solid Sc(thd)3, ordered model of a disordered molecular solid, C2/c symmetry, primitive-cell Z = 4 | rev-vdW-DF2 | Sc-O bond length (avg.) 2.095 Å | closest intermolecular H···H contact 2.13 Å | smallest intermolecular C–H separation 2.77 Å | closest intermolecular C···C contact 3.41 Å | smallest intermolecular Sc–C separation 4.18 Å